Calculated properties

Task: estimate the r2SCAN result for Cs substituting for Ba (12-fold site) in Ba3SrNb2O9 in P-3m1 (1 in 9).
Answer: total magnetic moment per cell 1 μ_B and largest atomic spin magnetic moment 0.139 μ_B

Q: What does PET-OMat-S (machine-learned potential) give for the (10-10) surface plane of Zr2Ni4InGa in P-3m1 (slab thickness = 7.2 Å)?
A: The surface formation energy is 1.98 J m⁻².

Q: What does PET-OMat-S (machine-learned potential) give for the point defect Vac(Zr)^{0} (site 3 of 4) in Zr4VC2N3 in Imm2 (pure-element reservoirs, 30-atom supercell)?
A: The energy of formation is 4.30 eV.

Task: estimate the WC result for the (110) surface plane of AgInSn in F-43m (slab thickness = 7.0 Å).
Answer: surface formation energy 0.72 J m⁻²